| compound | space group | case | functional | remark | result |
|---|---|---|---|---|---|
| gas-phase dissociative electron attachment e⁻ + BMe(NEtMe) → BMe + NEtMe⁻ | - | - | CCSD(T)//ωB97X-D3(BJ) | not checked against measurements | thermochemical threshold at 0 K 3.41 eV |
| dehydrated amorphous SiO2 surface exposing strained silicon atoms and bearing 1.4 free OH groups per square nanometer | - | Al atom (in CH3AlCl; bonded to C and Cl, and to O of the surface) of reacted AlMe2Cl (split into CH3AlCl (on O) and CH3 (on Si)), at a coverage of 0.69/nm² | PBEsol ΔSCF on r2SCAN+rVV10 geometries | its lab check passed, but had no case like this; one small patch, and a learned potential made the glass; the surface is metastable, as it has a lower form; its calibration, in a metal, may not carry over; other products may be lower | Al 2p3/2 core-level binding energy (CLBE, from the surface's pre-adsorption vacuum level, aligned to one measured peak) 80.72 eV |
| rhombohedral MoS2 | - | B_i | r2SCAN+rVV10 with HSE06 band edges | a lower state may be missing; a charge may not be stable | most positive thermodynamically stable charge state 2 e |
| single H atom interacting with a perfect free-standing graphene monolayer | - | at the transition state for permeation | HSE06-D3(BJ) on r2SCAN+rVV10 geometries | the spin state depends on the k-mesh | total m_spin 1 μB |
| IrF5 adsorbate on Ir(111) | - | - | detailed balance with unit sticking on r2SCAN+rVV10//rev-vdW-DF2 | the same calculation in rev-vdW-DF2 missed its lab check on binding energies | lg(k_des/s⁻¹) at T = 200 °C -26.7; lg(k_des/s⁻¹) at T = 300 °C -18.9; lg(k_des/s⁻¹) at T = 400 °C -13.4 |
| tungstenite (S2W) | No. 194 | substitutional vanadium on the tungsten site | HSE | this method missed its lab check on levels | ZPL (e⁻ capture at q = 0) 1.41 eV; relaxation energy for electron capture in charge state 0 0.01 eV; PL peak position for radiative electron capture by the 0 charge state 1.40 eV; PL FWHM (300 K, electron capture, initial charge 0) 0.05 eV |
| pristine (100) surface of TiN | - | reaction [CH3O]* + Ru(tmm)(CO)3 → [CH3O]Ru(tmm)(CO)2* + CO (Ru(tmm)(CO)3 = tricarbonyl(trimethylenemethane)ruthenium) at a full inhibitor layer of trimethoxy(propyl)silane (bound by Si(nPr)(OMe)3 → SiC5H13O2* + CH3O*; 1.7 per nm²), less one molecule per cell,, lateral cell area: 1.78 nm² | rev-vdW-DF2//r2SCAN+rVV10 | not checked against measurements; a spectator ligand has slipped on or left its metal; from a constrained structure, not a true saddle | ΔE‡ relative to the separated reactants 0.67 eV; activation barrier relative to the adsorbed state 1.84 eV |
| W | No. 229 | P_i, PH3 and H2 partial pressures of 1 bar each, compound formation neglected | RPBE on rescaled r2SCAN geometries | not checked against measurements | log₁₀ solubility of P (P/host atomic ratio) at 100 °C -74.2; log₁₀ solubility of P (P/host atomic ratio) at 400 °C -40.8; log₁₀ solubility of P (P/host atomic ratio) at 800 °C -25.2 |
| sinoite (N2OSi2) | - | Se_N | DD-RSH-CAM | the host's gap may be too wide; this method missed its lab check | transition level (+/−) above Ev 5.32 eV; transition level (+/−) below Ec 2.79 eV; transition level (−/3−) above Ev 7.00 eV; transition level (−/3−) below Ec 1.11 eV |
| bare copper(111) | - | full inhibitor layer of benzotriazole (bound by benzotriazole → C6H4N3* + ½ H2), supercell area 1.48 nm², surface density 4.7 molecules per nm² | RPBE//r2SCAN+rVV10 | r2SCAN+rVV10 missed its lab check on layers' densities and losses | average reaction energy per molecule 0.74 eV; ΔEr of re-attaching the weakest-held molecule 2.36 eV |
| amorphous indium gallium zinc oxide with an atomic ratio of In:Ga:Zn = 2:1:3 | - | O atom (bonded to 1 Ga and 3 Zn; 3.13 Å from the defect) at interstitial H (charge -1; as a hydroxyl; nearest metals Ga at 2.4 Å, Zn at 2.5 Å, Zn at 2.5 Å, In at 2.5 Å and Zn at 2.6 Å) | r²SCAN | not checked against measurements; a learned potential made the glass; it may ionize in a larger cell; metals trap two of the electrons, and in HSE06 such forms are almost never as stable as charge +1; includes a lasting rearrangement of the glass; without the cell's charged background, about 0.2 eV higher per unit of positive charge; with the core hole its sign may differ | initial-state ΔBE(O 1s) vs. the O mean in the defect-free film 0.05 eV; initial-state contribution to the O 1s binding energy shift, referenced to the same atom with no defect present 0.32 eV |
| bare Si(100) in the p(2×2) buckled-dimer reconstruction | - | C atom (bonded to H, O and 2 C) of intact adsorbed iPrOH, at a coverage of 0.85/nm² | PBEsol ΔSCF on r2SCAN+rVV10 geometries | less sure, as electrons probably drifted into a level that the hole pulls down | C 1s core-level binding energy (CLBE, from the surface's pre-adsorption vacuum level, aligned to one measured peak) 292.29 eV |